Computed values

According to HSE06, Ir on Al's site in wurtzite AlN in P63mc (charge -1, spin 3/2, about C3v symmetry, nucleus: Al with 4 N at 1.89 Å, 5.12 Å from the atom with the most spin) (remark: the isotropic part lacks core polarization) has a principal ²⁷Al hyperfine coupling of smallest magnitude of 2.64 MHz, an intermediate-magnitude principal value of the ²⁷Al hyperfine tensor of 2.64 MHz and a largest-magnitude principal value of the ²⁷Al hyperfine tensor of 3.73 MHz.